First-principles data

At the DFT-r2SCAN level, an extra Mo atom in amorphous GeSe (charge +1, mean over cells' lowest sites) (remark: this method missed its lab check; a learned potential made the glass) shows a nearest-neighbor distance of Mo of 2.50 angstrom.
According to DFT-r2SCAN, Mo substituting for Si at the interstitial-type Frank partial in Si (space group No. 227) (Burgers vector 1/3⟨111⟩, line along ⟨110⟩, fault plane (111), core structure: 5/7 ring, with every atom fourfold, one defect per 15.4 Å of line) has a d$_{NN}$(Mo), bulk, q = 0 of 2.45 angstrom, a net charge on the molybdenum atom from Löwdin population analysis, for the bulk defect with total charge 0 of 0.42 e, a local magnetic moment of Mo in the bulk host, charge state 0 (Hirshfeld partitioning) of 1.62 Bohr magnetons and a relaxation volume Ω$_{rel}$ in the bulk for charge state 0 of 5.9 Å3.